First-principles data

Within r²SCAN, In3Se4 (R-3m) (spin-orbit: if heavy) is found to have a resistivity at 300 K of a square wire 8 nm wide in r2SCAN, with any correction for spin-orbit coupling of 93.3 μΩ cm.
orthorhombic Al3BeCo (Cmcm, No. 63) (spin-orbit: if heavy) was studied in r²SCAN, where its resistivity at 300 K of a square wire 8 nm wide in r2SCAN, with any correction for spin-orbit coupling equals 25.3 μΩ cm.
tetragonal Be2Nb5Si (I4/mcm, No. 140) (spin-orbit: if heavy) was studied in r²SCAN, where its resistivity at 300 K of a square wire 8 nm wide in r2SCAN, with any correction for spin-orbit coupling equals 79.3 μΩ cm.
YScAl6 (P4/mmm) (spin-orbit: if heavy) was studied in r²SCAN, where its resistivity at 300 K of a square wire 8 nm wide in r2SCAN, with any correction for spin-orbit coupling equals 28.2 μΩ cm.